Simulation summary

In2Ga4P2SbAs3 (P1, #1); PBEsol; InGa2PAs2–InGa2PSb2 mixing energy (Imm2 endmembers as reference): 8.623 meV/atom